* half-Heusler TaCoSn in F-43m, Pb substituting for Sn, 1 in 8: HSE06 (remark: doubtful: it includes the strain energy of another functional's geometry) ΔE_sub 1.16 eV
* Au (gold) in Im3̄m, #229, substitutional Ca impurity (CaAu), 1 in 32: HSE06 ΔE_sub -1.87 eV
* Ti₂Al in I4/mmm, #139, Pb substitutional on Al (PbAl), 1 in 9: PET-OMAD-S (machine-learned potential) ΔE_sub 0.64 eV
* LiBaP in P6̄m2, #187, Sc substitutional on Ba (ScBa), 1 in 8: r2SCAN ΔE_sub 1.86 eV
* Ti₅CrN₆ in C2/m, #12, W substitutional on Ti (WTi) (site 3 of 3), 1 in 15: MS-B86bl (remark: not the ground state; doubtful: it includes the strain energy of another functional's geometry) ΔE_sub 3.67 eV
* Cu₂Al₃ in P3̄m1, #164, Sb substitutional on Al (SbAl) (6-fold site), 1 in 18: SevenNet-0 (machine-learned potential) ΔE_sub 1.23 eV
* Mo3Ir in Pm-3n, Pd substituting for Ir, 1 in 8: SevenNet-0 (machine-learned potential) ΔE_sub 0.86 eV
* LaBS3 in C2/m, #12, Zn on the B site, 1/8 substitution: r2SCAN+D4+SOC ΔE_sub 0.98 eV
* MgYZn4 in P6/mmm, Sn substituting for Mg, 1 in 6: r2SCAN ΔE_sub 0.41 eV
* LaPtCu₄ in P6̄m2, #187, Ni substitutional on Pt (NiPt), 1 in 6: PBEsol ΔE_sub 1.02 eV
* Nb₂TiSiC₄ in P3m1, #156, Ta substitutional on Nb (TaNb) (site 2 of 2), 1 in 8: PBEsol ΔE_sub -0.14 eV
* La4InTe3 in I4/mmm, Zn substituting for In, 1 in 4: r2SCAN+SOC (remark: doubtful: it includes the strain energy of another functional's geometry) ΔE_sub 0.96 eV